ordered Sr0.5Ca0.5HfO3 in I-42m was studied in MACE-MPA-0 (machine-learned potential), where its energy of formation equals -3.53 eV per atom.